First-principles data

Compound, Symmetry, Case, Theory, Remark, Result
reaction Si2H6* → SiH3SiH2* + H* on Ni-terminated δ-Ni2Si(100) (axes b < a < c) precovered with 5.7 CO per nm², -, simulation cell of 1.05 nm² in the surface plane, harmonic transition-state theory on rev-vdW-DF2, this method missed its lab check on clean surfaces' barriers; an adsorbate has partly split; it may split as it lands, lg(k_fwd/s⁻¹) at 200 °C 12.2; lg(k_fwd/s⁻¹) at 300 °C 12.4; lg(k_fwd/s⁻¹) at 400 °C 12.5
"oxidative addition of HI to Ir(C2H4)(acac) in the gas phase, giving IrH(C2H4)(acac)I", -, acac: acetylacetonate, r2SCAN-D4//ωB97X-D3(BJ), the same calculation in ωB97M-V missed its lab check on transition metals' reaction enthalpies, ΔH of reaction at 298 K -238.8 kJ/mol
"OH/Si(111) (1 ML, atop)", -, "Cl atom (in Cl3Zr; bonded to Zr; one of 3 alike) of reacted ZrCl4 (split into Cl3Zr (on O) and Cl (with no bond to the surface)), surface coverage 0.87 nm⁻²", r2SCAN ΔSCF on r2SCAN+rVV10 geometries, "its lab check passed, but had no case like this; an idealized termination; other products may be lower", "Cl 2p3/2 core ionization energy (relative to the vacuum level of the surface with no adsorbate, calibrated using one experimental peak) 203.13 eV"
monoclinic ZnGaInO4, "P2/m, monoclinic", "defect pair of N at the O position and Zn on the Ga site, ordered cation arrangement, at the O site with 2 Ga and 2 Zn nearest neighbours, mean distance 1.99 Å, net magnetization 2 μB in charge state +2 and 1 μB in charge state +1, metastable structure in charge state +1", HSE06, one charge is never the lowest (negative U); such energies were too low in their lab check, vertical optical transition energy for electron ionization at q = +1 2.46 eV; vertical emission energy for recombination of a valence band hole with the defect in charge state +1 0.56 eV